Calculated properties

At the r2SCAN+D3(BJ) level, trigonal Sn3S2Te4 (space group P3m1, No. 156) shows a volume of 29.2 Å³/atom.

At the r2SCAN level, orthorhombic RhAuCu4 (space group Pmmm, No. 47) ((001) biaxial strain, ε = -3%) shows a volume of 12.8 Å³/atom.

At the r2SCAN level, NaAgTa2N4 (space group C2) (C2 order) shows a volume of 15.2 Å³/atom.

At the TPSS level, tetragonal SrAgTeCl (space group P4/nmm, No. 129) shows a volume of 26.8 Å³/atom.

According to PBEsol, W3MoSi2 (space group Fmm2) (+2% uniaxial strain along [100]) has a volume of 14.4 Å³/atom.

According to rVV10, triclinic C8H9NSe (space group P-1, No. 2) (under 1 GPa) has a volume of 9.6 Å³/atom.

According to r2SCAN, rhombohedral TiVMo2O6 (space group R3, No. 146) (remark: doubtful: the run may have ended in a false, metastable or unconverged electronic or spin state) has a volume of 10.5 Å³/atom.

According to PBEsol, trigonal Hf4Si2CP (space group P-3m1, No. 164) has a volume of 16.5 Å³/atom.

According to PET-OMat-S (machine-learned potential), trigonal Zn8S5Se2Te (space group P3m1, No. 156) has a volume of 22.1 Å³/atom.

According to PBEsol, cubic TiAuF6 (space group Fm-3m, No. 225) has a volume of 17.3 Å³/atom.

According to vdW-DF2, LaAg3Sb2 (space group P-3m1) has a volume of 27.3 Å³/atom.

According to HSE06, monoclinic Hf2NiSi2 (space group C2/m, No. 12) ((001) biaxial strain, ε = -2.4%) has a volume of 15.1 Å³/atom.